DFT results

- TiNb2Al2 (space group #127), on the lattice of TiMo2Al2: mBEEF D(E) averaged from about 0.2 eV below to about 0.2 eV above EF 0.704 states/eV per atom